Calculated properties

At the detailed balance with unit sticking on optB88-vdW//rev-vdW-DF2 level, CH3NC(CH3)NCH2 on the mixed aluminum/ruthenium-terminated RuAl (110) surface (remark: the same calculation in rev-vdW-DF2 missed its lab check on binding energies) shows a log10 of the desorption rate constant in s⁻¹ at 200 °C of -12.8, a log10 of the desorption rate constant in s⁻¹ at 300 °C of -7.3 and a log10 of the desorption rate constant in s⁻¹ at 400 °C of -3.4.